Computed values

- CaBeSi2P4 (space group Pc, monoclinic): HSE06 mean atomic volume 21 Å³ per atom